Task: estimate the SevenNet-l3i5 (machine-learned potential) result for Li₂VNbO₆ (P4/m, no. 83).
Answer: bulk elastic modulus 142 GPa